Computed values

At the RPBE at r²SCAN's lattice level, C on Si's site next to interstitial Ni in diamond cubic Si [Fd-3m] (charge 0, Cs symmetry, local vibrational mode: the highest of 3 found about its light atoms) (remark: further local modes may be missing) shows a harmonic wavenumber (64-site cell, one k-point) of 614 cm-1.
According to PBEsol, the band of the N-H stretch of NH bonded to Hf and Si (one mode per cell) at the reacting site after the step N-H* + Hf(NEtMe)4 → N-Hf(NEtMe)3* + HNEtMe on α-cristobalite SiO2(101) at a coverage of 4.9 NH2 nm⁻² (simulation cell of 1.6 nm²) (remark: such values missed their lab check in r2SCAN+rVV10; one of several forms of this termination; the product may have lower forms) has a harmonic wavenumber of 3385 cm-1.